Simulation summary

Crystal  Case  Method  Remark  Principal ¹¹⁵In hyperfine value (smallest in size) [MHz]  Principal ¹¹⁵In hyperfine value (middle in size) [MHz]  Principal ¹¹⁵In hyperfine value (largest in size) [MHz]
cubic diindium trioxide  substitutional vanadium on the In site, charge +1, spin 1/2, on the In site with 6 O at a mean 2.19 Å, about C2 symmetry, nucleus: In with 6 O at 2.11 to 2.38 Å, 3.39 Å from the atom with the most spin, mean of 2 alike  HSE06 hybrid DFT  the isotropic part lacks core polarization  22.9  23.1  24.6